| formula | space group | functional | mean interband ε2 from 800 to 2500 nm |
|---|---|---|---|
| tetragonal lanthanum magnesium tin nitride (La2MgSnN) | P4/mmm, no. 123 | r2SCAN meta-GGA | 11 |
| orthorhombic niobium palladium germanide (NbPd2Ge3) | Pmc21, no. 26 | r2SCAN meta-GGA | 32 |
| Ba2ZnIn4Al3 | P-4m2 | r2SCAN meta-GGA | 25 |
| tetragonal intermetallic Pu2RuAg | P4/mmm, no. 123 | r2SCAN meta-GGA | 41 |
| orthorhombic intermetallic Mg5Pt6Ag | Immm, no. 71 | r2SCAN meta-GGA | 17 |
| tetragonal intermetallic V5Mn4Co | P4/mmm, no. 123 | r2SCAN meta-GGA | 36 |
| tetragonal intermetallic Ti8Ni3Ru | P4/mmm, no. 123 | r2SCAN meta-GGA | 43 |
| Pd6Au5Te | Immm | r2SCAN meta-GGA | 44 |
| Ti2Ni2SnSb | I-42d | r2SCAN meta-GGA | 3.8 |
| Ti4NiInN2 | P-6m2 | r2SCAN meta-GGA | 35 |
| CaTi4Ir5 | P4/mmm | r2SCAN meta-GGA | 32 |
| Pd8ZnSi2 | C2/m | r2SCAN meta-GGA | 33 |
| rhombohedral lithium strontium zinc germanide (Li2SrZn2Ge2) | R-3m, no. 166 | r2SCAN meta-GGA | 6.5 |
| tetragonal intermetallic Y5Zn4In | P4/mmm, no. 123 | r2SCAN meta-GGA | 18 |
| Ti2TaSi2 | P4/mbm | r2SCAN meta-GGA | 34 |
| tetragonal calcium rhodium copper silicide (CaRhCuSi2) | I-4m2, no. 119 | r2SCAN meta-GGA | 37 |
| orthorhombic Hf2ZrNi2AuZn3 | Amm2, no. 38 | r2SCAN meta-GGA | 29 |
| orthorhombic copper gold silicide (Cu2AuSi) | Pnma, no. 62 | r2SCAN meta-GGA | 33 |
| tetragonal yttrium platinum antimonide (Y3Pt12Sb) | P4/mmm, no. 123 | r2SCAN meta-GGA | 33 |
| tetragonal intermetallic Y2Zn4GaAl3 | P-4m2, no. 115 | r2SCAN meta-GGA | 25 |
| AgIn2Se4 | P-42m | r2SCAN+rVV10 | 3.1 |
| orthorhombic intermetallic ZrTaMo | Imma, no. 74 | r2SCAN meta-GGA | 44 |
| tetragonal intermetallic LaPdGa2Al | I-4m2, no. 119 | r2SCAN meta-GGA | 29 |
| rhombohedral intermetallic BaIr6Al12 | R-3m, no. 166 | r2SCAN meta-GGA | 27 |